{"compound": "Si3N4", "system": "(0001) thin film, ~7 Å thick", "method": "HSE06@PBE", "ionization potential (IP) [eV]": 6.61}
{"compound": "ordered Bi2S0.5Se2.5", "space_group": "C2/m, #12", "method": "HSE06@PBE", "theoretical lowest direct bandgap [eV]": 0.515}
{"compound": "CaSrGe(001) slab", "space_group": "Pnma, #62", "system": "d_slab = 9.2 Å", "method": "PBEsol+D3(BJ)", "ionization potential (IP) [eV]": 1.65}
{"compound": "GaCuIBr3", "space_group": "Cm, #8", "method": "PBE+D3(BJ)", "remark": "doubtful: the cell and its end members may not have kept one structure", "ΔH_mix relative to CuGaBr4 (C2/m) and CuGaI4 (C2/m) [meV per atom]": 11.44}
{"compound": "ordered Ga0.5Al0.5InO3", "space_group": "R3, #146", "method": "HSE06@PBE", "theoretical bandgap energy [eV]": 3.75}
{"compound": "ordered Hg0.5Zn0.5Se(10-10) slab", "space_group": "P63mc, #186", "system": "d_slab = 10.8 Å", "method": "HSE06", "ionization potential (IP) [eV]": 5.78}
{"compound": "InAlO3", "space_group": "R3c", "system": "(11-20) surface, 10.3 Å film", "method": "optB88-vdW", "E_vac − E_CBM [eV]": 4.98}
{"compound": "Bi2SO5", "space_group": "Aem2", "system": "Sn substituting for Bi (8-fold site), 1 in 8", "method": "PBE+D3(BJ)", "lattice parameter a [Å]": 11.31, "b-axis length [Å]": 16.27, "c-axis lattice parameter [Å]": 5.488, "⟨dNN⟩ (dopant site, 8-fold coordination) [Å]": 2.564, "change in cell volume per atom [%]": 0.185}
{"compound": "SnPb4Te5", "space_group": "C2/m, #12", "system": "neutral V_Pb center (site 2 of 2), 30-atom host supercell, chemical potentials taken from the elemental phases", "method": "LDA", "remark": "doubtful: it includes the strain energy of another functional's geometry", "formation energy [eV]": 1.59}
{"compound": "SnTl2Cl6(111) slab", "space_group": "Fm-3m, #225", "system": "d_slab = 17.8 Å", "method": "LDA", "E_vac − E_CBM [eV]": 5.47}
{"compound": "Fe3Ni2Co", "space_group": "P3m1, #156", "method": "TPSS", "DOS within ~0.4 eV of EF [states/eV per atom]": 0.800, "spin polarisation near the Fermi level [%]": -59.96, "maximum local spin moment [Bohr magnetons]": 2.791}
{"compound": "In3GaSe4", "space_group": "Pm", "system": "sheet, 2 layers", "method": "r2SCAN+D4", "remark": "doubtful", "E_vac − E_CBM [eV]": 4.51}
{"compound": "ordered SrZr0.25Ti0.75O3", "space_group": "Im-3m, #229", "method": "rigid-ion Morse (force field)", "bulk elastic modulus [GPa]": 171}
{"compound": "VTiO4", "space_group": "Cmmm, #65", "system": "neutral vanadium antisite on the Ti site, 24-atom host supercell, chemical potentials taken from the elemental phases", "method": "r²SCAN", "remark": "doubtful: it includes the strain energy of another functional's geometry", "formation energy [eV]": 1.74}
{"compound": "NaTl-type CdLi", "space_group": "Fd-3m, #227", "method": "rSCAN", "DOS within ~0.2 eV of EF [states/eV per atom]": 0.306, "mean magnitude of the group velocity on the Fermi surface [10⁵ m/s]": 11.04}
{"compound": "Zr", "system": "(111) thin film, roughly 10 Å in thickness, outermost Zr sites occupied by Ti", "method": "WC", "theoretical bandgap energy [eV]": 0.00}